First-principles data

- non-crystalline Ga-Zn oxide of metal composition Ga:Zn = 5:1, O vacancy with one H 2.9 Å away (charge 0; as H on metal; the missing O was bonded to 3 Ga; the metals nearest to the vacant site are Ga at 1.7 Å, Ga at 1.8 Å, Ga at 2.2 Å, Ga at 3.4 Å and Ga at 3.4 Å): r2SCAN meta-GGA (remark: not checked against measurements; a learned potential made the glass; this form is never the stable one in HSE06) overall ESR hyperfine broadening from In, Ga and H nuclei (standard deviation σ) 95.0 mT, square root of the second central moment of the full EPR spectrum due to In, Ga and H hyperfine interactions without the nucleus contributing most 10.9 mT, normalized participation ratio of the spin density (~170-atom cell) 0.036
- non-crystalline Ga-Zn oxide of metal composition Ga:Zn = 1:5, O vacancy holding one H (charge 0; as H on metal; the missing O was bonded to 4 Zn; nearest metals Zn at 1.9 Å, Zn at 2.0 Å, Zn at 2.1 Å, Zn at 2.4 Å and Zn at 3.6 Å): LAK on r2SCAN geometries (remark: not checked against measurements; a learned potential made the glass; this form is never the stable one in HSE06) overall ESR hyperfine broadening from In, Ga and H nuclei (standard deviation σ) 1.5 mT, square root of the second central moment of the full EPR spectrum due to In, Ga and H hyperfine interactions without the nucleus contributing most 0.4 mT, normalized participation ratio of the spin density (~150-atom cell) 0.050
- non-crystalline In-Ga oxide of metal composition In:Ga = 2:1, O vacancy (charge +1): HSE06 on r2SCAN geometries (remark: not checked against measurements; a learned potential made the glass; such forms are almost never the stable ones; most sites may ionize in a larger cell; some sites aren't minima in HSE06; some sites ionize in HSE06) mean overall electron spin resonance rms line width due to In, Ga and H hyperfine structure across 17 sites 212.7 mT, standard deviation σ of the entire electron paramagnetic resonance spectrum due to indium, gallium and hydrogen hyperfine splittings, smallest of 17 sites 65.9 mT, maximum standard deviation of the full EPR spectrum due to In, Ga and H hyperfine coupling among 17 sites 453.1 mT, 1σ spread of ΔB_rms for the full ESR pattern from In, Ga and H hyperfine splittings (17 sites) 113.9 mT
- amorphous multicomponent oxide with In, Ga and Zn cations in a mole ratio of 1:3:6, O vacancy with one H 2.4 Å away (charge 0; as H on metal; the missing O was bonded to 1 Ga and 2 Zn; the metals nearest to the vacant site are Zn at 1.6 Å, Ga at 1.8 Å, Ga at 2.7 Å, Zn at 2.9 Å and Zn at 3.4 Å): LAK on r2SCAN geometries (remark: not checked against measurements; a learned potential made the glass; this form is never the stable one in HSE06) overall ESR hyperfine broadening from In, Ga and H nuclei (standard deviation σ) 42.1 mT, square root of the second central moment of the full EPR spectrum due to In, Ga and H hyperfine interactions without the nucleus contributing most 8.2 mT, normalized participation ratio of the spin density (~150-atom cell) 0.059
- amorphous multicomponent oxide with In, Ga and Zn cations in a mole ratio of 1:1:2, O vacancy holding one H (charge 0; as H on metal; the missing O was bonded to 1 In, 1 Ga and 1 Zn; nearest metals In at 2.0 Å, Zn at 2.2 Å, Ga at 2.4 Å, Zn at 3.1 Å and Zn at 3.2 Å): HSE06 on r2SCAN geometries (remark: not checked against measurements; a learned potential made the glass; it may ionize in a larger cell; this form is never the stable one in HSE06) overall ESR hyperfine broadening from In, Ga and H nuclei (standard deviation σ) 234.3 mT, square root of the second central moment of the full EPR spectrum due to In, Ga and H hyperfine interactions without the nucleus contributing most 151.4 mT, normalized participation ratio of the spin density (~160-atom cell) 0.029
- non-crystalline Ga-Zn oxide of metal composition Ga:Zn = 2:1, O vacancy holding one H (charge 0; as H on metal; the missing O was bonded to 2 Ga and 1 Zn; nearest metals Ga at 1.6 Å, Zn at 1.8 Å, Ga at 3.0 Å, Zn at 3.3 Å and Ga at 3.4 Å): r2SCAN meta-GGA (remark: not checked against measurements; a learned potential made the glass; this form is never the stable one in HSE06) overall ESR hyperfine broadening from In, Ga and H nuclei (standard deviation σ) 65.3 mT, square root of the second central moment of the full EPR spectrum due to In, Ga and H hyperfine interactions without the nucleus contributing most 33.0 mT, normalized participation ratio of the spin density (~170-atom cell) 0.045
- amorphous In-Ga oxide (In:Ga = 1:2), O vacancy holding one H (charge 0; as H on metal; the missing O was bonded to 2 In and 2 Ga; nearest metals Ga at 1.7 Å, Ga at 2.3 Å, In at 2.4 Å, In at 2.6 Å and Ga at 3.6 Å): r2SCAN meta-GGA (remark: not checked against measurements; a learned potential made the glass; it may ionize in a larger cell; this form is never the stable one in HSE06) overall ESR hyperfine broadening from In, Ga and H nuclei (standard deviation σ) 123.3 mT, square root of the second central moment of the full EPR spectrum due to In, Ga and H hyperfine interactions without the nucleus contributing most 27.8 mT, normalized participation ratio of the spin density (~180-atom cell) 0.030
- amorphous multicomponent oxide with In, Ga and Zn cations in a mole ratio of 1:2:1, O vacancy holding one H (charge 0; as H on metal; the missing O was bonded to 1 In, 1 Ga and 1 Zn; nearest metals Ga at 1.8 Å, Zn at 2.2 Å, In at 2.5 Å, Zn at 3.2 Å and Ga at 3.2 Å): HSE06 on r2SCAN geometries (remark: not checked against measurements; a learned potential made the glass; this form is never the stable one in HSE06) overall ESR hyperfine broadening from In, Ga and H nuclei (standard deviation σ) 118.1 mT, square root of the second central moment of the full EPR spectrum due to In, Ga and H hyperfine interactions without the nucleus contributing most 10.5 mT, normalized participation ratio of the spin density (~170-atom cell) 0.026